DFT results

With r2SCAN molecular dynamics, we obtain for one impact of a neutral 14.3 eV Xe atom on bare Pt(111) surface (incident at 45° from the normal, on a line that passes 0.89 Å from Pt at the top and 1.11 Å from Pt at the top, slab at 0 K, depths below the host's highest atom, negative above it) (remark: one trajectory, not a mean) a nearest-neighbor distance of the projectile at t = 87.8 fs of 1.95 Å, a nearest-neighbor distance of the projectile at t = 95.7 fs of 2.10 Å, a nearest-neighbor distance of the projectile at t = 140.4 fs of 3.18 Å, a nearest-neighbor distance of the projectile at t = 182.4 fs of 3.53 Å, a nearest-neighbor distance of the projectile at t = 203.4 fs of 3.85 Å and a nearest-neighbor distance of the projectile at t = 245.5 fs of 4.74 Å.
With r2SCAN molecular dynamics, we obtain for one impact of a neutral 35 eV Ar atom on Si(100)-(2×1) surface with all dimers doubly occupied by F (one per dimer atom) (incident along the normal, on a line that passes 1.31 Å from Si 2.5 Å below the top and 0.63 Å from Si 3.9 Å below the top, slab at 0 K, depths below the host's highest atom, negative above it) (remark: one trajectory, not a mean) a nearest-neighbor distance of the projectile at t = 570.8 fs of 2.59 Å.
With r2SCAN molecular dynamics, we obtain for one impact of a neutral 5 eV Ar atom on (0001) graphite surface (incident at 45° from the normal, on a line that passes 1.90 Å from C at the top and 1.47 Å from C at the top, slab at 0 K, depths below the host's highest atom, negative above it) (remark: one trajectory, not a mean) a nearest-neighbor distance of the projectile at t = 1.3 fs of 3.49 Å, a nearest-neighbor distance of the projectile at t = 15.6 fs of 2.93 Å, a nearest-neighbor distance of the projectile at t = 28.6 fs of 2.55 Å, a nearest-neighbor distance of the projectile at t = 44.2 fs of 2.45 Å, a nearest-neighbor distance of the projectile at t = 49.4 fs of 2.46 Å and a nearest-neighbor distance of the projectile at t = 62.4 fs of 2.51 Å.
With r2SCAN molecular dynamics, we obtain for one impact of a neutral 15 eV He atom on bare W(100) surface (incident along the normal, on a line that passes 1.19 Å from W at the top and 1.11 Å from W 1.5 Å below the top, slab at 0 K, depths below the host's highest atom, negative above it) (remark: one trajectory, not a mean) a nearest-neighbor distance of the projectile at t = 0.5 fs of 3.48 Å, a nearest-neighbor distance of the projectile at t = 2.9 fs of 2.88 Å, a nearest-neighbor distance of the projectile at t = 5.3 fs of 2.30 Å, a nearest-neighbor distance of the projectile at t = 7.8 fs of 1.78 Å, a nearest-neighbor distance of the projectile at t = 10.4 fs of 1.39 Å and a nearest-neighbor distance of the projectile at t = 13.5 fs of 1.49 Å.
Calculations on one impact of a neutral 25 eV Cl atom on pristine monoclinic HfO2(-111) (incident along the normal, aimed at a point 0.1 Å from the highest Hf atom, on a line that passes 1.69 Å from O at the top and 0.10 Å from Hf 0.9 Å below the top, slab at 0 K, depths below the host's highest atom, negative above it) with r2SCAN molecular dynamics (remark: one trajectory, not a mean) yield a nearest-neighbor distance of the projectile at t = 0.8 fs of 3.90 Å, a nearest-neighbor distance of the projectile at t = 6.2 fs of 3.34 Å, a nearest-neighbor distance of the projectile at t = 11.5 fs of 2.81 Å, a nearest-neighbor distance of the projectile at t = 16.8 fs of 2.33 Å, a nearest-neighbor distance of the projectile at t = 22.3 fs of 1.89 Å and a nearest-neighbor distance of the projectile at t = 28.5 fs of 1.51 Å.